Computed values

compound  symmetry  case  functional  remark  result
NiAl3  Pnma  0.2 at.% excess Ni  PBEsol + transition-state theory with r2SCAN vibrations  the same calculation in r2SCAN missed its lab check on diffusion in compounds; leaves out a mechanism that could be faster; a lower path may exist  Ea of the net-transport (non-tracer) diffusivity of Ni along b at 300 °C 1.16 eV; base-10 logarithm of the net-transport diffusion coefficient of nickel along [010], as distinct from its tracer value, in cm²/s at 100 °C -19.4; base-10 logarithm of the net-transport diffusion coefficient of nickel along [010], as distinct from its tracer value, in cm²/s at 300 °C -13.9; base-10 logarithm of the net-transport diffusion coefficient of nickel along [010], as distinct from its tracer value, in cm²/s at 400 °C -12.4
Ni2Si  Pnma  stoichiometric crystal  PBEsol + transition-state theory with r2SCAN vibrations  the same calculation in r2SCAN missed its lab check on diffusion in compounds; a lower path may exist  Arrhenius activation energy of the c-axis mass-transport diffusion coefficient of Ni (not the tracer coefficient) at 300 °C 2.01 eV; log10 D_Ni (cm²/s) at 100 °C, ∥ c, net transport, not tracer -29.1; log10 D_Ni (cm²/s) at 300 °C, ∥ c, net transport, not tracer -19.6; log10 D_Ni (cm²/s) at 400 °C, ∥ c, net transport, not tracer -17.0